## gaseous [CoCl2]2
ωB97M(2)//PBE0-D3(BJ) results
remark: a ground state's spin is unsure
energy of the septet relative to the singlet: 3.4 kJ/mol